According to PBEsol, a sheet of Mg2Cd2I5Cl3 has a calculated band gap of 2.1 eV.